Computed values

scandium gallium oxide Sc3GaO6 [R3, #146], -1.5% biaxial strain in the (11-20) plane by DFT-PBEsol => calculated band gap 4.3 eV
barium manganese cadmium oxide Ba2MnCdO4 [P4/mmm, #123], -1.2% biaxial strain in the (001) plane by DFT-PBEsol => net magnetic moment 0.0 μB per atom
HgCd2SeTe2 [I-4m2, #119] by PET-OMAD-S (machine-learned potential) => formation energy -0.3 eV per atom
BiAsSeTe2, 2D sheet, on the lattice of BiSbSeTe2 by DFT (LDA) => electron affinity 5.1 eV
ordered In0.75Ga0.25Se [P3m1, #156] by HSE06@PBE => calculated smallest direct gap 0.869 eV
Ge4C [I-4m2, #119] by GFN1-xTB (tight binding) => bulk modulus 91 GPa
scandium yttrium aluminum nitride Sc3YAlN5 [R3m, #160] by WC (remark: doubtful: it includes the strain energy of another functional's geometry) => formation energy -2.0 eV per atom
Ga2AsBr [R3m], +1% biaxial strain in the (0001) plane by rev-vdW-DF2 (remark: without LO-TO splitting) => highest zone-center phonon frequency 260 cm⁻¹